bare amorphous Al2O3, etch step *AlCl + HCl(g) → *AlCl-Cl + H (on 1 Cl) (HCl splitting its H-Cl bond; once the site has reacted with 1 HCl), at a site with one Al that starts bonded to O at 1.71, O at 1.79, O at 1.82 and Cl at 2.11 Å, 1.11 nm² cell | r²SCAN+rVV10 (remark: one patch of a glass that a learned potential made) | Al-Cl distance at the transition state (a bond that the reaction forms): 2.58 Å | chlorine–hydrogen separation in the transition state for the bond that breaks: 1.39 Å
clean (101̄0) facet of AlN, etch step *AlCl2 + HCl(g) → *AlCl2-Cl + H (on 1 N), where Cl is shared with Al (HCl splitting its H-Cl bond; once the site has reacted with 2 HCl), 0.93 nm² cell | r²SCAN+rVV10 (remark: the molecule first splits at other atoms; the reference surface relaxed to a lower form; the saddle covers only a later part of the step; the site starts with other ligands than the equation's) | Al-Cl distance at the transition state (a bond that the reaction forms): 2.49 Å | chlorine–hydrogen separation in the transition state for the bond that breaks: 2.98 Å